{"compound": "gaseous Fe(C6H6)(C4H6)", "system": "name: (benzene)(butadiene)iron", "method": "ωB97M-V//ωB97X-D3(BJ)", "Fe 3d character of the vertically ionized orbital [%]": 72, "C 2p character of the vertically ionized orbital [%]": 23, "r.m.s. radius of the orbital that loses an electron on vertical ionisation [angstrom]": 1.4}